DFT results

crystal & case & method & remark & result \\
\hline
tetragonal (P42/nmc) HfO2 with Ta on 12.5% of the cation sites and compensating vacancies on 3.12% of the cation sites & stress-free, one quasi-random Hf27Ta4O64 cell & r2SCAN+rVV10 & the tetragonal cell is distorted, and is tetragonal only on average & mean Born charge of tantalum 6.29 e; mean Born charge of hafnium 5.26 e; mean Born charge of oxygen -2.61 e \\
polar Pca2₁ ZrO$_{2}$ with cation-site Ta and anion-site N fractions of 6.25% and 3.12% respectively & zero stress, one Zr$_{30}$Ta$_{2}$O$_{62}$N$_{2}$ special quasirandom structure (SQS) & r2SCAN+rVV10 & - & mean Born charge of tantalum 6.22 e; mean Born charge of zirconium 5.39 e; mean Born charge of oxygen -2.70 e; mean Born charge of nitrogen -3.30 e \\